{"formula": "orthorhombic MnP", "sg": "Pnma", "xc": "r2SCAN", "crystal density [g cm⁻³]": 5.78, "cohesion energy [eV per atom]": 3.87, "density of states at the Fermi level [per eV per atom]": 0.469, "experiment": "density 5.706 g/cm³ (X-ray)"}
{"formula": "Cl6 Eu1 Li1 Rb2", "sg": "No. 225", "xc": "r2SCAN", "crystal density [g cm⁻³]": 3.17, "cohesion energy [eV per atom]": 3.56}
{"formula": "Hg1 In2 O4", "sg": "No. 227", "xc": "r²SCAN+rVV10", "crystal density [g cm⁻³]": 8.30, "cohesion energy [eV per atom]": 3.96}
{"formula": "FeVO3", "sg": "R3c", "xc": "PBE+U", "crystal density [g cm⁻³]": 4.91}
{"formula": "C5 Cl3 N3", "sg": "No. 63", "xc": "r²SCAN+D4", "crystal density [g cm⁻³]": 1.76, "decomposition energy (negative if stable) [meV atom⁻¹]": 213}
{"formula": "Li1 N2 Ta1", "sg": "No. 62", "xc": "r2SCAN", "crystal density [g cm⁻³]": 8.91, "decomposition energy (negative if stable) [meV atom⁻¹]": -92, "cohesion energy [eV per atom]": 6.05}
{"formula": "Au1 Br6 Cs2 Sb1", "sg": "No. 225", "xc": "r²SCAN+rVV10", "crystal density [g cm⁻³]": 5.15, "decomposition energy (negative if stable) [meV atom⁻¹]": 76, "cohesion energy [eV per atom]": 2.83}
{"formula": "NaAg4S2I", "sg": "Cm", "xc": "r²SCAN+rVV10", "crystal density [g cm⁻³]": 6.08, "decomposition energy (negative if stable) [meV atom⁻¹]": 51, "cohesion energy [eV per atom]": 3.07}
{"formula": "Cs4Mn3F12", "sg": "Cmmm", "xc": "r²SCAN+U", "crystal density [g cm⁻³]": 4.59, "decomposition energy (negative if stable) [meV atom⁻¹]": 8}
{"formula": "europium difluoride (EuF2)", "sg": "No. 225", "xc": "PBE", "crystal density [g cm⁻³]": 6.21, "cohesion energy [eV per atom]": 5.18, "density of states at the Fermi level [per eV per atom]": 0.15, "experiment": "density 6.495 g/cm³ (293 K)"}
{"formula": "Be1 Li1 Rh1", "sg": "No. 129", "xc": "r2SCAN", "crystal density [g cm⁻³]": 5.20, "cohesion energy [eV per atom]": 3.94, "density of states at the Fermi level [per eV per atom]": 0.46}
{"formula": "Ca1 Na2 O4 Pb1", "sg": "No. 12", "xc": "r2SCAN", "crystal density [g cm⁻³]": 5.54, "decomposition energy (negative if stable) [meV atom⁻¹]": 19, "cohesion energy [eV per atom]": 4.21}
{"formula": "EuPt2", "sg": "Fd-3m", "xc": "r2SCAN", "crystal density [g cm⁻³]": 15.50, "cohesion energy [eV per atom]": 5.57, "density of states at the Fermi level [per eV per atom]": 1.00}
{"formula": "Fe2OF4", "sg": "Amm2", "xc": "r²SCAN+U", "crystal density [g cm⁻³]": 3.61, "decomposition energy (negative if stable) [meV atom⁻¹]": 65}
{"formula": "Li4CuCl5", "sg": "C2/m", "xc": "r2SCAN", "crystal density [g cm⁻³]": 2.48, "decomposition energy (negative if stable) [meV atom⁻¹]": 28, "cohesion energy [eV per atom]": 3.42}
{"formula": "Gd1 Si3", "sg": "No. 221", "xc": "r2SCAN", "crystal density [g cm⁻³]": 5.63, "decomposition energy (negative if stable) [meV atom⁻¹]": 345, "cohesion energy [eV per atom]": 4.62, "density of states at the Fermi level [per eV per atom]": 0.50}
{"formula": "BaSr3SbI5", "sg": "P2/m", "xc": "r²SCAN+rVV10", "crystal density [g cm⁻³]": 4.25, "cohesion energy [eV per atom]": 3.63}
{"formula": "barium platinate (BaPtO3)", "sg": "No. 62", "xc": "r2SCAN", "crystal density [g cm⁻³]": 8.16, "cohesion energy [eV per atom]": 4.99}
{"formula": "MoGaB", "sg": "Cmmm", "xc": "r2SCAN", "crystal density [g cm⁻³]": 7.42, "cohesion energy [eV per atom]": 5.18, "density of states at the Fermi level [per eV per atom]": 0.36}
{"formula": "KAuO2", "sg": "I41/a", "xc": "r2SCAN", "crystal density [g cm⁻³]": 6.92, "decomposition energy (negative if stable) [meV atom⁻¹]": 84, "cohesion energy [eV per atom]": 3.32, "experiment": "KAuO2 (Pmmm): density 7.06 g/cm³ (X-ray powder diffraction)"}
{"formula": "HgO", "sg": "R-3", "xc": "r²SCAN+rVV10", "crystal density [g cm⁻³]": 9.65, "cohesion energy [eV per atom]": 2.11, "experiment": "HgO (Pnma): density 11.14 g/cm³ (293 K, red form); HgO (rhombic, Pnma): cohesive energy 2.0619 eV per atom (0 K)"}
{"formula": "Mn1 Ni1 O6 Te2", "sg": "No. 14", "xc": "r²SCAN+U", "crystal density [g cm⁻³]": 6.20, "decomposition energy (negative if stable) [meV atom⁻¹]": 50}
{"formula": "Mo1 Na2 O6 Tc1", "sg": "No. 2", "xc": "r2SCAN", "crystal density [g cm⁻³]": 4.97, "cohesion energy [eV per atom]": 5.13, "density of states at the Fermi level [per eV per atom]": 0.112}
{"formula": "cesium europium chloride (CsEuCl3)", "sg": "No. 221", "xc": "r²SCAN+rVV10", "crystal density [g cm⁻³]": 3.74, "decomposition energy (negative if stable) [meV atom⁻¹]": 17, "cohesion energy [eV per atom]": 4.04}